DFT results

* substitutional Zr replacing Hf at the monoclinic HfO2 (011) twin boundary, substituting at Hf site lying 1.6 Å from the boundary plane, total charge 0, one solute atom per 1.13 nm²: DFT-r2SCAN (remark: not checked against measurements) segregation energy from a substitutional site in bulk HfO2 (negative if bound) -0.07 eV
* a-InGaZnO4 obtained at a quenching rate of 3 K ps⁻¹, Zn atom (bonded to 5 O; 3.58 Å from the defect) at an O vacancy holding one H (charge -1; as H on metal; the missing O was bonded to 2 In and 2 Zn; nearest metals In at 1.7 Å, Zn at 1.9 Å, In at 2.1 Å, Zn at 2.4 Å and Ga at 3.4 Å): DFT-r2SCAN (remark: such values missed their lab check; a learned potential made the glass; it may ionize in a larger cell; metals trap two of the electrons, and in HSE06 such forms are almost never as stable as charge +1) quadrupole coupling C_Q of ⁶⁷Zn -16.2 MHz, field-gradient asymmetry η 0.71
* crystalline InGaZnO4 (R3m) at a substitutional Ta doping level of 1.4×10²¹/cm³ (Ga-site fraction 11.1%), Ga/Zn layer-ordered crystal, periodic neutral dopants on Cs sites, pristine r2SCAN cell, no SOC: TASK on r2SCAN geometries (remark: the same calculation in HSE06 missed its lab check; another form is close in energy, and other methods may prefer it) calculated change in the band gap (undoped host with as many electrons in jellium) -0.064 eV, rise of the absorption edge (undoped host with as many electrons in jellium) 1.755 eV, optical effective mass (undoped host with as many electrons in jellium) 0.624 m_e, unscreened plasma energy (undoped host with as many electrons in jellium) 2.45 eV
* diamond cubic silicon, aluminum interstitial (Al_i), charge state +2, 1 unpaired electron, free-carrier scattering neglected: HSE06 (partly with r2SCAN force constants) + T-matrix and Boltzmann transport (remark: the same calculation in r2SCAN missed its lab check on dopants that give free carriers; leaves out scattering by the defect's spin or reorientation) lattice thermal conductivity at 300 K (1e17 defects/cm³) 174 W/(m K), lattice thermal conductivity at 300 K (1e18 defects/cm³) 172 W/(m K), lattice thermal conductivity at 300 K (1e19 defects/cm³) 161 W/(m K), lattice thermal conductivity at 300 K (1e20 defects/cm³) 115 W/(m K), lattice thermal conductivity at 300 K (1e21 defects/cm³) 57.8 W/(m K)
* amorphous In-Ga-Zn oxide (In:Ga:Zn = 1:3:6), O atom (neighbours Zn at 1.92 Å (which has 3 O), Zn at 1.99 Å (3 O), Zn at 2.01 Å (4 O), Zn at 2.09 Å (4 O); 2.86 Å from the defect) at an O vacancy holding one H (charge -1; as H on metal; the missing O was bonded to 1 Ga and 2 Zn; nearest metals Ga at 1.8 Å, Zn at 1.9 Å, Zn at 2.5 Å, Ga at 2.9 Å and Zn at 3.4 Å): LAK on r2SCAN geometries (remark: such values missed their lab check; a learned potential made the glass; it may ionize in a larger cell; metals trap two of the electrons, and in HSE06 such forms are almost never as stable as charge +1) quadrupole coupling C_Q of ¹⁷O -3.26 MHz, field-gradient asymmetry η 0.18
* Co(0001) step in which adsorbed Zn(Me-amd)(C2H5) loses C2H5, with Zn(Me-amd) and C2H5 both staying adsorbed, Me-amd: N,N'-dimethylacetamidinate: harmonic transition-state theory on RPBE//rev-vdW-DF2 (remark: an earlier saddle may be higher; a reactant or product has no intact minimum) log10 of the backward rate constant in s⁻¹ (300 °C, per site at unit coverages) -2.8
* a-InGaZnO (In:Ga:Zn = 3:2:1), In atom (with a share of the trapped electrons; neighbours O at 2.10, 2.16, 2.25 and 2.35 Å; nearest metal In at 2.94 Å; 1.9 Å from the defect) at an O vacancy with one H 2.4 Å away (charge -1; as H on metal; the missing O was bonded to 1 In, 1 Ga and 2 Zn; the metals nearest to the vacant site are In at 1.7 Å, In at 1.9 Å, Ga at 2.5 Å, In at 2.5 Å and In at 3.4 Å): DFT-r2SCAN (remark: not checked against measurements; a learned potential made the glass; it may ionize in a larger cell; metals trap two of the electrons, and in HSE06 such forms are almost never as stable as charge +1; without the cell's charged background, about 0.2 eV higher per unit of positive charge; with the core hole its sign may differ) initial-state In 1s binding-energy shift (relative to its element's mean in the defect-free film) -0.01 eV, initial-state In 1s binding-energy shift (relative to the same atom without the defect) 0.10 eV
* indium gallium oxide (amorphous, 2 In per 1 Ga), O atom (bonded to 3 In and 1 Ga at 2.04 to 2.34 Å), defect-free, melt-quenched sample 5: r2SCAN with semicore states (remark: such values missed their lab check; a learned potential made the glass) quadrupole coupling C_Q of ¹⁷O 2.82 MHz
* β-Si3N4(0001) covered with NH2 (6.0 nm⁻²) and NH (6.0 nm⁻²), band of the N-H stretch of hydrogen-bonded NH bonded to two Si (the higher in wavenumber of 2 such; one mode per cell) at the reacting site before the step N-H* + N-Hf(NH2)3* → (N)2Hf(NH2)2* + NH3 (earlier: HfCl4 binds at N-H and loses Cl as HCl, then NH3 replaces the grafted group's Cl with NH2, releasing HCl (three times)), slab model with a cell area of 1.5 nm²: DFT-PBEsol mean length of the stretching bonds 1.049 Å
* antipolar orthorhombic (Pbca) ZrO2 with Mg on 6.25% of the cation sites and compensating vacancies on 3.12% of the O sites, clamped to the polar phase's (001) plane at +2% biaxial strain, in its own lowest orientation, one quasi-random Zr30Mg2O62 cell: HSE06 on r2SCAN+rVV10 geometries (remark: not checked against measurements) calculated band gap (counting any defect levels) 5.13 eV
* bixbyite-phase In2O3(111) after hydroxylation, with 3.4 OH/nm² in bridging positions, C atom (in C12H33HfN4; bonded to 2 H, N and C; C-N 1.46 Å, C-C 1.52 Å; one of 2 alike) of reacted Hf(NEtMe)4 (turned into C12H33HfN4 (with H from the slab, on O)), coverage 0.56 × 10¹⁴ cm⁻²: HSE06 ΔSCF on r2SCAN+rVV10 geometries (remark: its lab check passed, but had no case like this; other products may be lower) core-level C 1s binding energy (from the vacuum level of the adsorbate-free surface, calibrated to one measured line) 290.00 eV
* B substituting for the Ge atom at a dangling-bond site (three Ge back bonds) near the GeO2/Ge(001) interface, at a depth of 0.8 Å in the Ge from interface 1: DFT-HSE06 (remark: one site in one model) net spin moment (charge state -1) 1 μB, length of the B atom's shortest bond, to Ge (charge state -1) 2.029 Å, intrinsic atomic orbital (IAO) charge of the B atom (charge state -1) -0.63 e, largest Hirshfeld spin of one atom, on B (charge state -1) 0.43 μB
* a-InGaZnO (In:Ga:Zn = 1:2:1), Ga atom (neighbours O at 1.82, 1.88 and 1.94 Å; H at 1.60 Å; nearest metal Zn at 3.15 Å; 1.6 Å from the defect) at an O vacancy holding one H (charge +1; as H on metal; the missing O was bonded to 1 In, 1 Ga and 1 Zn; nearest metals Ga at 1.8 Å, Zn at 2.3 Å, In at 2.6 Å, Ga at 3.2 Å and Zn at 3.3 Å): DFT-r2SCAN (remark: such values missed their lab check; a learned potential made the glass) quadrupole coupling C_Q of ⁷¹Ga -18.0 MHz, field-gradient asymmetry η 0.65
* RuO(OH)(a) → RuO2(a) + H(a) on RuAl(110)-Al/Ru: r2SCAN+rVV10//rev-vdW-DF2 (remark: this method puts whole depositions too far uphill; the slab's lower magnetic state isn't used) reaction energy (each species adsorbed separately) -0.29 eV
* pristine β-Ga2O3(010), Hf atom (in C6H18HfN3; bonded to 3 N, and to 2 O of the surface) of the adsorbed product of the step Hf(NMe2)4 → Hf(NMe2)3* + NMe2*, coverage 0.73 × 10¹⁴ cm⁻²: PBEsol ΔSCF on r2SCAN+rVV10 geometries (remark: its lab check passed, but had no case like this; the surface is metastable, as it has a lower form; its calibration, in a metal, may not carry over; the product may have lower forms; less sure for a transition metal in a compound) core-level Hf 4f7/2 binding energy (from the vacuum level of the adsorbate-free surface, calibrated to one measured line) 21.60 eV
* indium zinc oxide (amorphous, 5 In per 1 Zn), O atom (bonded to 4 In; 3.57 Å from the defect) at an O vacancy (charge +2; the missing O was bonded to 4 In; nearest metals In at 2.0 Å, In at 2.5 Å, In at 2.9 Å, In at 3.0 Å and Zn at 3.2 Å): DFT-r2SCAN (remark: such values missed their lab check; a learned potential made the glass; includes a lasting rearrangement of the glass) quadrupole coupling C_Q of ¹⁷O 1.04 MHz, field-gradient asymmetry η 0.88
* surface reaction CH3CH2OH(ads) → CH3CH2O(ads) + H(ads) on Rh(111) precovered with 1.9 ethylcyclopentadienyl groups per nm², periodic surface cell of 1.57 square nanometres: rev-vdW-DF2 O-H distance in the transition state (breaking bond) 1.51 Å, magnitude of the transition state's imaginary frequency (rigid slab) 643 cm-1, net Bader charge on the adsorbate in the transition state -0.34 e, zero-point correction to the forward barrier -0.22 eV
* a-HfO2 on a-SiO2, O atom (bonded to 1 H at 0.97 Å and 2 Hf at 2.13 to 2.23 Å; bonded to the added H; 2.2 Å into the amorphous HfO2 from the interface) at interstitial H (charge +1; 1.3 Å into the amorphous HfO2 from the interface) in a stack: HSE06 ΔSCF (remark: atoms' shifts narrowly missed their lab check; one small model of the interface; includes a wider rearrangement of the stack) core-level O 1s binding-energy shift (relative to the same atom without the defect) 2.15 eV
* zinc-blende gallium(III) arsenide, silicon–vacancy complex (Si_Ga–v_As), charge +1, spin 1/2, about Cs symmetry, nucleus: Ga with 4 As at 2.44 to 2.49 Å, 4.04 Å from the atom with the most spin: DD-PBE0 on HSE06 geometries (remark: this charge is never the stable one) net spin on the atom (in its Voronoi cell) 0.025 electrons
* the gas-phase insertion Mo((CH3)3CN)2Cl2 + SiH2 → Mo((CH3)3CN)2(SiH2Cl)Cl: collision theory for hard spheres 5 Å across (remark: not checked against measurements; no saddle was found, and the real rate may be far lower; may be far slower at low pressure) log10 of an upper bound on the rate constant in cm³ molecule⁻¹ s⁻¹ (100 °C, high-pressure limit) -9.4, log10 of an upper bound on the rate constant in cm³ molecule⁻¹ s⁻¹ (200 °C, high-pressure limit) -9.3, log10 of an upper bound on the rate constant in cm³ molecule⁻¹ s⁻¹ (300 °C, high-pressure limit) -9.3, log10 of an upper bound on the rate constant in cm³ molecule⁻¹ s⁻¹ (400 °C, high-pressure limit) -9.2
* a-InGaZnO (In:Ga:Zn = 10:1:1), O atom (bonded to 3 In; 2.97 Å from the defect) at interstitial H (charge -1; as H on metal; nearest metals In at 1.8 Å, Ga at 2.3 Å, In at 2.9 Å, In at 2.9 Å and In at 3.7 Å): LAK on r2SCAN geometries (remark: such values missed their lab check; a learned potential made the glass; usually not the lowest form at this charge) quadrupole coupling C_Q of ¹⁷O 3.96 MHz
* aqueous scission of the silicon–nitrogen bond in Si(OH)3-N(CH3)SiH3 (a molecular model for SiCN) by HF in the presence of H3O⁺, extra explicit H2O: 3, etchant: 1 mol/L, preassociated, mechanism: associative: LC-ωPBE-D3(BJ)/SMD//B3LYP-D4 (remark: this method missed its lab check; ωB97M-V's Si-N barriers are far below those from measured etch rates) Gibbs energy barrier at 25 °C (largest rise from the reactants or any minimum reached first) 32.1 kJ/mol, log10 of the Eyring rate per bond in s⁻¹ (25 °C, 1 mol/L of preassociated etchant) 7.2
* GaN etching by aqueous HF2⁻ plus NH4⁺ (cluster Ga(OH)2(H2O)-NHGa(OH)2(H2O), Ga-N bond broken), 1 M preassembled etchant plus 3 more explicit water molecules, initial binding of the incoming ligand at the metal, not the lowest channel identified: ωB97M-V/SMD//B3LYP-D4 (remark: this method missed its lab check; the metal has fewer neighbors than in many solids, so may react far more easily than its film; the metal may hold too few waters; ωB97M-V's barriers on metals are below measured ones; forms with a further bridge, which can be much lower, were left out) Gibbs energy barrier at 25 °C (largest rise from the reactants or any minimum reached first) 83.4 kJ/mol
* one-electron reduction of [WOF3(OH)(H2O)] to [WOF3(H2O)2] in water with uptake of one H⁺: LC-ωPBE-D3(BJ)/SMD//B3LYP-D4 with no outer waters (remark: the same calculation in ωB97M-V/SMD missed its lab check; the method's mean absolute error on like measurements is 0.44 V) standard reduction potential vs SHE -0.18 V
* a 3-atom Pd cluster on α-cristobalite SiO2(101) with 4.9 F per nm², lowest form found, unreacted with the surface: r2SCAN+rVV10 (remark: this method missed its lab check; this method wrongly makes the bulk metal magnetic) energy per atom relative to the bulk metal 2.73 eV
* hydroxylated α-Al2O3(0001), with 15.3 bridging OH per nm², C atom (in a molecule with no bond to the surface; bonded to 3 C and Ru; one of 2 alike) of intact adsorbed tricarbonyl(2,3-dimethylbutadiene)ruthenium, coverage 0.73 per nm²: r2SCAN ΔSCF on r2SCAN+rVV10 geometries (remark: not checked against measurements) core-level C 1s binding-energy shift (relative to C bonded to 3 C and Ru in gaseous Ru(dmbd)(CO)3) -1.34 eV, initial-state part of the C 1s shift (relative to C bonded to 3 C and Ru in gaseous Ru(dmbd)(CO)3) -0.60 eV, final-state (screening) part of the C 1s shift (relative to C bonded to 3 C and Ru in gaseous Ru(dmbd)(CO)3) -0.74 eV
* zinc-blende ZnS (F-43m), Al on Zn's site next to interstitial H, in its lowest form at each charge: DFT-r2SCAN (remark: the pair may not be bound; not checked against measurements) lowest principal value of the elastic dipole (positive if it expands the crystal) (charge +2, Fermi level at the valence band top) 8.1 eV, middle principal value of the elastic dipole (positive if it expands the crystal) (charge +2, Fermi level at the valence band top) 8.6 eV, highest principal value of the elastic dipole (positive if it expands the crystal) (charge +2, Fermi level at the valence band top) 11.3 eV
* wurtzite GaN with Be on 8.33% of the cation sites and Hf on 8.33% of the cation sites, stress-free, one quasi-random Ga40Be4Hf4N48 cell: r2SCAN+rVV10 effective coordination number of Ga 4.0, mean bond length of Ga 1.947 Å, effective coordination number of Be 4.0, mean bond length of Be 1.828 Å, effective coordination number of Hf 4.0, mean bond length of Hf 2.029 Å
* bare, unpassivated (101) surface of the anatase polymorph of TiO2, F atom (bonded to C, and to Ti of the surface) of intact adsorbed octafluorocyclobutane, coverage 0.86 × 10¹⁴ cm⁻²: PBEsol ΔSCF on r2SCAN+rVV10 geometries (remark: its lab check passed, but had no case like this) core-level F 1s binding energy (from the vacuum level of the adsorbate-free surface, calibrated to one measured line) 693.88 eV
* Mg3CdTe4 (P-43m, no. 215), potassium at the magnesium position (K_Mg), atomically ordered alloy: DD-RSH-CAM (remark: this charge state isn't settled) distance from the K atom to its nearest neighbour, Te (charge +3) 3.21 Å, displacement of the K atom from the lattice site (charge +3) 1.46 Å, distance from the K atom to its nearest neighbour, Te (charge +1) 3.27 Å, displacement of the K atom from the lattice site (charge +1) 0.80 Å, distance from the K atom to its nearest neighbour, Te (charge 0) 3.22 Å, displacement of the K atom from the lattice site (charge 0) 0.51 Å
* CaF2(111) facet, reaction Ca(C2H5)2* → Ca vacancy + Ca(C2H5)2(g) at a top Ca atom (originally bonded to 7 F), in-plane supercell area: 1.52 nm2: RPBE//r2SCAN+rVV10 (remark: not checked against measurements) desorption energy of the etch product 3.34 eV
* barium-doped Hf0.5Zr0.5O2 in the polar Pca2_1 phase, Ba on 3.12% of cation sites with compensating V_O on 1.56% of O sites, (001)-oriented film at -1% biaxial strain, single Zr16Hf15BaO63 special quasirandom structure, lowest unconstrained polarization-switching path found for 32 formula units: HSE06 on r2SCAN+rVV10 geometries (remark: not checked against measurements) switching barrier 35.0 meV per formula unit